| compound | case | method | d(Hf–C) for the 3 closest C neighboring Hf or its starting site [Å] | Hf–C stretching force constant for the 3 nearest C atoms among the neighbors of Hf and of its initial site [eV/Å²] | d(Hf–Si) for the 3 closest Si neighboring Hf or its starting site [Å] | Hf–Si stretching force constant for the 3 nearest Si atoms among the neighbors of Hf and of its initial site [eV/Å²] | d(Hf–Si) for the 4th closest Si atom among the neighbours of Hf and of its initial site [Å] | k_stretch(Hf–Si) for the 4th closest Si to Hf among those adjacent to it or to its initial site [eV/Å²] |
|---|---|---|---|---|---|---|---|---|
| 3C-silicon carbide | Hf_C, charge state 0, optimized geometry with off-center Hf, similar to an interstitial-vacancy complex | r2SCAN | 2.35 | 5.4 | 2.35 | 16.5 | 2.73 | 4.4 |